First-principles data

vacuum-separated ZrO2 (001) slab containing 2 cation layers and constructed from the monoclinic structure (space group P21/c), clean slab with optimized in-plane lattice vectors, areas as cleaved
functional: r²SCAN+rVV10
remark: not checked against measurements; the film left that phase as it relaxed, and what it became depends on the search
average bond length d_avg in cation layer 1 from the surface (mean of both sides of the slab): 2.056 Å

vacuum-separated Hf0.5Zr0.5O2 (010) slab containing 6 cation layers and constructed from the monoclinic structure (space group P21/c), Hf and Zr on alternating planes, each surface covered with 2 HF per 27 Å² cell
functional: r²SCAN+rVV10
remark: not checked against measurements
average bond length d_avg in cation layer 1 from the surface (mean of both sides of the slab): 2.109 Å
average bond length d_avg in cation layer 2 from the surface (mean of both sides of the slab): 2.136 Å
average bond length d_avg in cation layer 3 from the surface (mean of both sides of the slab): 2.134 Å

slab model of the tetragonal HfO2 (101) surface (P42/nmc, free-standing, 8 cation layers), indices referred to a 3.6 × 3.6 × 5.2 Å cell, in-plane lattice parameters optimized, as-cut areas used, clean surfaces
functional: r²SCAN+rVV10
remark: not checked against measurements; the film left that phase as it relaxed, and what it became depends on the search
average bond length d_avg in cation layer 1 from the surface (mean of both sides of the slab): 2.131 Å
average bond length d_avg in cation layer 2 from the surface (mean of both sides of the slab): 2.118 Å
average bond length d_avg in cation layer 3 from the surface (mean of both sides of the slab): 2.117 Å
average bond length d_avg in cation layer 4 from the surface (mean of both sides of the slab): 2.117 Å